O7 Sc2 V2(01-1) slab [C2/m] by r2SCAN+U+rVV10 -> surface energy 1.2 J/m2
La3 Si1(121) slab [Pnma] by DFT-PBEsol (remark: perhaps lowered by a distortion) -> surface energy 1.0 J/m2
Nb3 Tc1(103) slab [P4/mmm] by DFT (r2SCAN) -> surface energy 2.8 J/m2
Ir2 Sn3(21-30) slab [P6₃/mmc] by DFT-PBEsol -> surface energy 1.3 J/m2
Ag1 Ba1 Se3 Y1(010) slab [Cmcm] by r2SCAN+rVV10 -> surface energy 0.7 J/m2
half-Heusler MnCoSb(100) slab [F-43m] by DFT (r2SCAN) -> surface energy 1.6 J/m2
Co1 Ir1 V6(110) slab [Pm-3] by DFT (r2SCAN) -> surface energy 3.2 J/m2
Pd2 Sb1 Sr2(021) slab [C2/c] by DFT (r2SCAN) -> surface energy 0.8 J/m2
Ge2 Ni2 Sr1(103) slab [I4/mmm], no spin by DFT (r2SCAN) -> surface energy 0.9 J/m2
Co2 Sb1 Se1(11-22) slab [P-6m2] by r2SCAN+rVV10 -> surface energy 1.0 J/m2
NdZnIn [P63/mmc], (0001) surface by DFT (r2SCAN) -> surface energy 1.1 J/m2
chalcopyrite CuGaSe₂(102) slab [I-42d] by DFT (r2SCAN) -> surface energy 0.5 J/m2
Au1 Mg1 Y1(20-21) slab [P-62m] by DFT (r2SCAN) -> surface energy 1.1 J/m2
Ba6 Ga4 O15 Y2(101) slab [P2/c] by DFT (r2SCAN) -> surface energy 0.9 J/m2
TlSeS2 [P1], (1-10) surface by r2SCAN+rVV10 -> surface energy 0.2 J/m2
As1 Sc1 Te1(103) slab [Pnma] by r2SCAN+rVV10 -> surface energy 0.8 J/m2
Mg1 N1 Ti3(310) slab [Pm-3m] by DFT (r2SCAN) -> surface energy 2.2 J/m2
Sr3Pd2Bi3 [Cmcm], (001) surface by DFT (r2SCAN) -> surface energy 0.5 J/m2
In5 Sb3 Sn1 Te1(010) slab [C222₁] by r2SCAN+rVV10 -> surface energy 0.6 J/m2
Cu3 Er1 Se3(11-22) slab [P-31m] by DFT (r2SCAN) -> surface energy 0.4 J/m2
Ho3CBi [Pm-3m], (100) surface by r2SCAN+rVV10 -> surface energy 1.0 J/m2
Ag5 Ca1 In1(104) slab [Pnma] by DFT (r2SCAN) -> surface energy 0.9 J/m2
Ag1 Cd1 Cu1 Se4 Sn1(101) slab [I-4] by DFT (r2SCAN) -> surface energy 0.3 J/m2
spinel MgAl₂S₄(100) slab by DFT (r2SCAN) -> surface energy 0.5 J/m2
spinel CdAl₂Se₄(210) slab by DFT (r2SCAN) -> surface energy 0.5 J/m2
Nb2GaC MAX phase [P63/mmc], (10-11) surface by DFT (r2SCAN) -> surface energy 2.2 J/m2
CsCl-type TlI [Pm-3m], (100) surface by r2SCAN+rVV10 -> surface energy 0.3 J/m2
Al27 N1 P26(110) slab [F-43m] by DFT (r2SCAN) -> surface energy 1.0 J/m2
Nb3 P1(110) slab [P4₂/n] by DFT (r2SCAN) -> surface energy 2.0 J/m2
hexagonal C40 TiSi₂(11-20) slab by DFT-PBEsol -> surface energy 2.0 J/m2
LaLuO2 [R-3m], (10-14) surface by DFT (r2SCAN) -> surface energy 1.0 J/m2
CaGa(HAsO4)(AsO4)·2H2O [P21], (001) surface by r2SCAN+rVV10 -> surface energy 0.8 J/m2